First-principles data

Q: What does r2SCAN with HSE06 band edges give for a Hf substitutional on Y (HfY) in YF3 (P63/m, No. 176)?
A: The number of unpaired electrons in the +1 charge state is 0.00, the number of unpaired electrons in the 0 charge state is 1, the number of unpaired electrons in the -1 charge state is 0.00, the number of unpaired electrons in the -2 charge state is 1 and the number of unpaired electrons in the -3 charge state is 0.00.

Task: estimate the r2SCAN with HSE06 band edges result for an In vacancy defect (VIn) in In3AlP4 (P-43m, No. 215).
Answer: number of unpaired electrons in the +3 charge state 0.00, number of unpaired electrons in the +1 charge state 0.00, number of unpaired electrons in the -2 charge state 1 and number of unpaired electrons in the -3 charge state 0.00